Simulation summary

According to GGA-PBE, orthorhombic calcium strontium titanium oxide (CaSrTi<sub>2</sub>O<sub>6</sub>) (Pmm2, orthorhombic) has a maximum first-shell Ca–neighbour separation r<sub>max</sub> of 2.437 Å.